Calculations on IrCo<sub>8</sub> (No. 139) with SevenNet-0 (machine-learned potential) yield an elastic constant C44 of 89.45 GPa, a Poisson's ratio (Hill average) of 0.365, a longitudinal speed of sound in a polycrystal of 5.090 km/s, a transverse speed of sound in a polycrystal of 2.348 km/s and an elastic Debye temperature of 351.4 K.
With r2SCAN, we obtain for BaRhWO<sub>6</sub> (No. 149) a magnetic moment of 0.11 μB per atom.